Computed values

According to PBEsol, ordered PtGe$_{0.5}$Si$_{0.5}$ (Pmma, no. 51) (-2% equibiaxial strain in (001)) has a DOS within ~0.2 eV of E$_F$ of 0.158 states/eV per atom and a mean biaxial stress (tension positive) of -6.224 GPa.

According to PBE, Pd (Fm-3m) has a DOS within ~0.2 eV of E$_F$ of 2.250 states/eV per atom, an average Fermi velocity of 2.679 10⁵ m/s, a modulus of rigidity (Hill average) of 41.44 GPa, a Hill-averaged Young's modulus of 114.9 GPa, an elastic stiffness constant C$_{11}$ of 196.3 GPa and an elastic stiffness constant C$_{12}$ of 155.2 GPa. In experiments on it, the shear modulus is 43.6 GPa (fcc, 298 K, annealed), the Young's modulus is 124 GPa (fcc), the C11 is 222.13 GPa (single crystal, 293 K, ultrasonic) and the C12 is 176.04 GPa (single crystal, 300 K).

According to r2SCAN, Ba4BiSb (I4mm) has a DOS within ~0.2 eV of E$_F$ of 0.456 states/eV per atom.

According to LDA, Al (Fm-3m) has a DOS within ~0.2 eV of E$_F$ of 0.406 states/eV per atom, an average Fermi velocity of 14.54 10⁵ m/s and a Hill-averaged Young's modulus of 99.00 GPa. Experimentally, it has a Young's modulus of 70 GPa (thin rod).